Computed values

When Si2GeN4 in #11 is calculated with HSE06@PBE, the theoretical largest energy gap near the Fermi level is 5.302 eV and the theoretical ε(lowest unoccupied) − ε(highest occupied) is 5.302 eV.

When a neutral Se vacancy (site 1 of 4) in GeSb2Se4 in R3m (28-atom cell, from the pure elements) is calculated with PET-MAD-S 1.6 (machine-learned potential) (remark: doubtful: it includes the strain energy of another functional's geometry), the formation energy is 1.74 eV.

When WGeSi in #38 is calculated with r2SCAN+SOC, the mean density of states in a window of roughly ±0.4 eV centred on EF is 0.165 states/eV per atom.

We ran r²SCAN on a (100)-oriented surface of BaPtSi3 in #107 (8.8 Å thin film) and found that its γ_surf is 0.86 J/m².

We ran PBEsol on a (100)-oriented surface of BaFe2PAs in #107 (3.8 Å thin film) (remark: doubtful) and found that its mean distance to the closest neighbouring atom is 2.394 Å, its height difference between the highest and lowest nuclei in the film is 3.639 Å and its shortest nearest-neighbor distance is 2.145 Å.

As measured, bulk ZnS (phase not stated) has a band gap of 3.7 eV (bulk). We ran r²SCAN on the (11-20) surface of 15R-ZnS in R3m (7.6 Å film) and found that its theoretical bandgap is 3.20 eV.

We ran PBEsol on ordered Mg0.8Cd0.2O in #71 and found that its effective mass of electrons is 0.29 m_e.

We ran r²SCAN on a (111)-oriented slab of In (indium metal) (ca. 10 Å thick, outermost indium exchanged for strontium) (remark: doubtful) and found that its mean density of states in a window of roughly ±0.2 eV centred on EF is 0.834 states/eV per atom.

When a (100)-oriented surface of Co3Ag in #139 (5.5 Å thin film) is calculated with PBE, the mean distance to the closest neighbouring atom is 2.543 Å, the height difference between the highest and lowest nuclei in the film is 4.150 Å and the shortest nearest-neighbor distance is 2.497 Å.

When neutral antisite molybdenum on the tungsten sublattice in NbWMoSi6 in #107 (36-atom supercell, referenced to the pure elements) is calculated with PET-OMAD-S (machine-learned potential), the formation energy is -0.47 eV.

We ran SevenNet-0+D3(BJ) (machine-learned potential) on a neutral O interstitial in MgSn3Zn2O6 in Pm (24-atom cell, from the pure elements) and found that its formation energy is -2.93 eV.

When a free-standing 2D crystal of ZrSSe is calculated with PBE, the a is 6.477 Å, the unit-cell edge length b is 7.485 Å and the thickness between the outermost atoms is 3.221 Å.